PBEsol+DMFT gives Ir8Ni in No. 139 (under 15 GPa pressure) a calculated Eg of 0.0 eV. hybrid DFT (HSE06) gives InSn2TaO6 in Fm-3m (remark: doubtful: it includes the strain energy of another functional's geometry) a formation enthalpy of -1.7 eV/atom. DFT (PBEsol) gives Bi2O9Si3 in No. 176 (under 6 GPa pressure) a V/N of 13 Å³ per atom. r²SCAN+D3(BJ) predicts that GeBi6Te10 in R-3m has a V/N of 34 Å³ per atom. HSE06+D3(BJ) gives C22H12O4 in No. 2 (remark: doubtful: it includes the strain energy of another functional's geometry) a formation enthalpy of -0.1 eV/atom. MVS predicts that ordered Mg0.25Cd0.5Hg0.25S0.25Te0.75 in No. 6 has a calculated smallest valence-to-conduction band gap at the same k-point of 1.211 eV. HISS+SOC predicts that Sc3Pd2Sn4 in P-6 has a V/N of 21 Å³ per atom. PBEsol+DMFT predicts that BaMnP2V in No. 119 (-1.5% (001) biaxial strain) has a long-time d-shell moment in the paramagnet (maximum over sites) of 1.595 μ_B, a maximum short-time (τ = 0) d-shell moment of 2.446 μ_B and a quasiparticle mass enhancement of 3.023. LDA (VWN) predicts that dinickel boride (Ni2B) in No. 140 (uniaxially strained by -0.5% along [001]) has a density of states within about 0.2 eV of the Fermi energy of 0.617 states/eV per atom. DFT (PBEsol) gives F2SeTh in No. 59 a calculated Eg of 2.1 eV. DFT (r2SCAN) predicts that ScTa5 in Cm (at 1 GPa) has a V/N of 19 Å³ per atom. hybrid DFT (HSE06) gives AlCo2Ga2 in No. 164 a formation enthalpy of -0.1 eV/atom.